Y2W2C3 [C2/m]
functional: r²SCAN
formation energy: -0.39 eV/atom

Ca₂SrTeO₆ [P2₁/c, No. 14]
functional: r²SCAN
formation energy: -2.56 eV/atom

La₇SbAs₅ [Cmcm, No. 63]
functional: r2SCAN+rVV10
formation energy: -1.66 eV/atom

MnLiCsS₂ [I-4m2, No. 119]
functional: r²SCAN
formation energy: -1.42 eV/atom

Rh4Cu3Ge [I4/mmm]
functional: r²SCAN
formation energy: -0.14 eV/atom

Pd12In3Bi [P4/mmm]
functional: r²SCAN
formation energy: -0.43 eV/atom

Y3Pt7Si4 [C2/m]
functional: r²SCAN
formation energy: -1.18 eV/atom

NaPuP₂O₈ [C2/m, No. 12]
functional: r2SCAN+U
formation energy: -2.60 eV/atom

Sr₃Li₄P₄ [Immm, No. 71]
functional: r²SCAN
formation energy: -1.09 eV/atom

RuLaSr₂O₆ [C2/m, No. 12]
functional: r²SCAN
formation energy: -2.62 eV/atom

silver tetrachlorogallate [I-4, No. 82]
functional: r2SCAN+rVV10
formation energy: -1.16 eV/atom

CuCaP₂O₇ [P-1, No. 2]
functional: r²SCAN
formation energy: -2.41 eV/atom

CoVSi [P2₁/m, No. 11]
functional: r²SCAN
formation energy: -0.52 eV/atom

Zn₃Rb₂F₈ [C2/m, No. 12]
functional: r²SCAN
formation energy: -2.72 eV/atom

LaYNi4 [F-43m]
functional: r²SCAN
formation energy: -0.29 eV/atom

InAuSe₂ [C2, No. 5]
functional: r2SCAN+rVV10
formation energy: -0.38 eV/atom

ZnSc2(SeO3)4 [Pc]
functional: r²SCAN
formation energy: -1.74 eV/atom

RuCo₆Sc₁₂ [Im-3, No. 204]
functional: r²SCAN
formation energy: -0.14 eV/atom

yttrium fluoroselenide [Cmcm, No. 63]
functional: r²SCAN
formation energy: -3.20 eV/atom

Y₅Ge₂B₈ [P4/mbm, No. 127]
functional: r²SCAN
formation energy: -0.78 eV/atom

Zn₄Cu₂Ni₅ [P-1, No. 2]
functional: r²SCAN
formation energy: -0.11 eV/atom

Ta₃Ba₂KO₁₀ [P4/mmm, No. 123]
functional: r²SCAN
formation energy: -3.15 eV/atom

CaPdCu4 [P-6m2]
functional: r²SCAN
formation energy: -0.25 eV/atom

SnNi₂Te₃ [P-3m1, No. 164]
functional: r2SCAN+rVV10
formation energy: -0.23 eV/atom